With r²SCAN, we obtain for monoclinic B1 Ge2 La2 Ru2 in C2/m, monoclinic a real dielectric function ε_1(633 nm) of 9.1 and an imaginary permittivity ε″ at 633 nm of 17.
With r²SCAN, we obtain for gamma-FeSi2 a real dielectric function ε_1(633 nm) of -9.8 and an imaginary permittivity ε″ at 633 nm of 7.8.
Calculations on hexagonal Cu1 Ge1 Ho1 in P6_3mc, hexagonal with r²SCAN yield a real dielectric function ε_1(633 nm) of 1.5 and an imaginary permittivity ε″ at 633 nm of 36.
Calculations on YPt4Al in Cmmm with r²SCAN yield a real dielectric function ε_1(633 nm) of -5.2 and an imaginary permittivity ε″ at 633 nm of 20.
With r²SCAN, we obtain for monoclinic Ag3 Li1 O6 Ru2 in C2/m, monoclinic a real dielectric function ε_1(633 nm) of 13 and an imaginary permittivity ε″ at 633 nm of 4.3.
With r²SCAN, we obtain for tetragonal Ge1 Ru2 Sc1 in P4/mmm, tetragonal a real dielectric function ε_1(633 nm) of 9.7 and an imaginary permittivity ε″ at 633 nm of 13.
With r²SCAN, we obtain for Mg4Pt5Sb4 in R3m a real dielectric function ε_1(633 nm) of -1.1 and an imaginary permittivity ε″ at 633 nm of 11.
Calculations on cubic Bi1 Pd1 Sb1 in F-43m, cubic with r2SCAN+rVV10 yield a real dielectric function ε_1(633 nm) of -4.8 and an imaginary permittivity ε″ at 633 nm of 19.
With r²SCAN, we obtain for rhombohedral Hf1 Pd2 Y1 in R-3m, rhombohedral a real dielectric function ε_1(633 nm) of -4.6 and an imaginary permittivity ε″ at 633 nm of 13.
With r²SCAN, we obtain for CsCl-type ScRh a real dielectric function ε_1(633 nm) of -6.8 and an imaginary permittivity ε″ at 633 nm of 11.
Calculations on tetragonal Ni5 Ta1 Zn4 in P4/mmm, tetragonal with r²SCAN yield a real dielectric function ε_1(633 nm) of -8.5 and an imaginary permittivity ε″ at 633 nm of 17.
With r²SCAN, we obtain for tetragonal Cu1 Ni1 Sn1 in P4_2/mmc, tetragonal a real dielectric function ε_1(633 nm) of 2.7 and an imaginary permittivity ε″ at 633 nm of 12.